First-principles data

At the G0W0@ωB97X-D3(BJ)//ωB97X-D3(BJ) level, gaseous InCl(OEt) (name: chloro(ethoxo)indium) (remark: not checked against measurements) shows a binding energy of occupied level 13 (counted from the highest, with levels of like energy grouped) of 16.3 eV, a binding energy of occupied level 14 (counted from the highest, with levels of like energy grouped) of 20.3 eV, a binding energy of occupied level 15 (counted from the highest, with levels of like energy grouped) of 23.7 eV, a binding energy of occupied level 16 (counted from the highest, with levels of like energy grouped) of 23.8 eV, a binding energy of occupied level 17 (counted from the highest, with levels of like energy grouped) of 24.0 eV and a binding energy of occupied level 18 (counted from the highest, with levels of like energy grouped) of 25.2 eV. At the G0W0@ωB97X-D3(BJ)//ωB97X-D3(BJ) level, gaseous PCl4 (name: phosphorus tetrachloride) (remark: not checked against measurements) shows a binding energy of occupied level 13 (counted from the highest, with levels of like energy grouped) of 25.4 eV, a binding energy of occupied level 14 (counted from the highest, with levels of like energy grouped) of 26.4 eV and a binding energy of occupied level 15 (counted from the highest, with levels of like energy grouped) of 28.1 eV.